{"formula": "ordered GeS0.25Se0.75", "sg": "P4/mmm", "xc": "DFT (r2SCAN)", "frequency of the lowest Γ-point optical mode (negative values denote imaginary frequencies) [1/cm]": -142.5}
{"formula": "AgCuTl2S4", "sg": "I-4", "xc": "MACE-MPA-0 (machine-learned potential)", "B_0 [GPa]": 47}